compound; case; functional; remark; N-H bond length (charge state +1) [Å]; harmonic N-H stretch wavenumber (charge state +1) [cm-1]; anharmonic N-H stretch wavenumber (charge state +1) [cm-1]; harmonic N-D stretch wavenumber (charge state +1) [cm-1]; anharmonic N-D stretch wavenumber (charge state +1) [cm-1]
O on C's site with added H near the interface of nitrided SiO2 on the polar faces of 4H-SiC; 0.9 Å into the 4H-SiC from interface 1, the Si face, (0001), of 4H-SiC against nitrided SiO2; DFT (r2SCAN); "one site in one model; this method missed its lab check"; 1.008; 3567; 3412; 2607; 2523